1. orthorhombic Ga5SbAs6 (Pmm2): GFN1-xTB (tight binding) lowest zone-centre optic mode frequency (negative when imaginary) 35.98 cm^-1
2. hexagonal Na6SiTe (P-6m2): PET-OMat-S (machine-learned potential) ΔHf -0.27 eV/atom
3. cubic LaAlO3 (Pm-3m), +2% biaxial strain in the (111) plane, other dimensions held: PBEsol conduction-band effective mass 0.56 m₀
4. tetragonal Zr2PtAg (P4/mmm), using the Zr2PtCu cell parameters: revPBE DOS near EF (about ±0.2 eV) 0.940 states/eV per atom, mean Fermi velocity ⟨vF⟩ 4.155 10⁵ m/s